Computed values

| Crystal | Case | Functional | Remark | Segregation energy from a substitutional site in bulk Cu (negative if bound) [eV] |
|---|---|---|---|---|
| fcc Cu Σ11 (113)[1-10] symmetric tilt grain boundary containing Nb solute | most open Cu substitutional site, solute coverage 1/0.85 nm⁻² | r2SCAN meta-GGA | this method missed its lab check | -0.31 |